When the (100) face of PbMg$_{11}$Zn$_{24}$O$_{36}$ (space group Fmm2, No. 42) is calculated with r²SCAN, the surface energy σ is 1.8 J m⁻².
When the (10$\bar{1}$0) face of K$_{2}$Cd$_{3}$GeP$_{4}$ (space group P$\bar{3}$m1, No. 164) is calculated with r²SCAN, the surface energy σ is 0.4 J m⁻².
When the (210) face of ordered Hf$_{0.5}$Ti$_{0.5}$N (space group P4/mmm, No. 123) is calculated with r2SCAN+rVV10, the surface energy σ is 2.4 J m⁻².
When the (210) face of UMoSi (space group Pnma, No. 62) is calculated with r²SCAN, the surface energy σ is 2.1 J m⁻².
When the (1$\bar{1}$0) face of Te$_{2}$O$_{3}$F$_{2}$ (space group P$\bar{1}$, No. 2) is calculated with r2SCAN+D4, the surface energy σ is 0.3 J m⁻².
We ran r2SCAN+rVV10 on the (011) surface of Sc7Ir2S2 (space group Imm2) and found that its surface energy σ is 1.1 J m⁻².
When the (331) face of GdCu$_{4}$Hg (space group F$\bar{4}$3m, No. 216) is calculated with r²SCAN, the surface energy σ is 1.5 J m⁻².
We ran r²SCAN on the (102) face of PmBi$_{2}$ (space group Pnma, No. 62) and found that its surface energy σ is 0.6 J m⁻².